Simulation summary

sodium lanthanum titanate (P4/mmm, #123), using the NaLaZr2O6 cell parameters | r2SCAN0 | computed smallest direct gap 4.246 eV
Al3As2Sb (P3m1, #156) | rSCAN | mean electron mass 0.33 m_e
ordered Cd0.5Zn0.5O (R3m, #160), -1% isotropic strain within the (11-20) plane | SevenNet-l3i5+D3(BJ) (machine-learned potential) | lowest optical phonon at the zone centre (negative if imaginary) 57.97 cm⁻¹
GeZrN2 (P-6m2, #187) | WC | mean Fermi velocity 2.586 10⁵ m/s
Cs2Ni3P2I2 (Fmm2, #42) | DFT-LDA | volume 26 Å³/atom
ordered Mg0.5Zn0.5O (R-3m, #166), uniaxial [11-20] strain of -0.5% | MACE-MPA-0 (machine-learned potential) (remark: without LO-TO splitting) | top optical phonon 544 cm-1
Au2HgPb (P-6m2, #187), at a pressure of 0.5 GPa | DFT-LDA | lattice constant a 4.355 Å | density 14.67 g/cm³ | mean distance to the nearest neighbour 2.797 Å | mean distance from the Pb site to its 6 nearest neighbours 2.889 Å
ordered PbS0.5Se0.5 (P4/mmm, #123) | DFT (PBEsol) | volume 27 Å³/atom